Computed values

[optB88-vdW//rev-vdW-DF2] the reaction SiH4* → SiH3* + H* on Si-terminated tetragonal WSi2(112) precovered with 16.9 F per nm², 1.24 nm² cell (remark: the same calculation in rev-vdW-DF2 missed its lab check on clean surfaces' barriers; the layer has a lower arrangement that the search missed; the surface itself rearranges; the layer rearranges into a higher form than its reference, and a lower one may exist; may include a further rebuilding of the surface): transition-state energy referenced to the vapor-phase reactant = 1.50 eV, transition-state energy relative to that on the clean surface, both referenced to the gas phase = 1.23 eV
[DFT-r2SCAN] amorphous phase of In-Ga-Zn-O with 1:4:1 cation stoichiometry, O atom (of a hydroxyl; neighbours Ga at 1.92 Å (which has 5 O), Zn at 2.17 Å (5 O), Zn at 2.31 Å (5 O); H at 0.984 Å; 0.98 Å from the defect) at interstitial H (charge -1; as a hydroxyl; nearest metals Ga at 2.5 Å, Zn at 2.5 Å, Ga at 2.5 Å, Ga at 2.5 Å and Ga at 2.7 Å) (remark: such values missed their lab check; a learned potential made the glass; metals trap two of the electrons, and in HSE06 such forms are almost never as stable as charge +1; includes a lasting rearrangement of the glass): ¹⁷O QCC (C_Q) = -3.73 MHz, EFG asymmetry parameter η = 0.76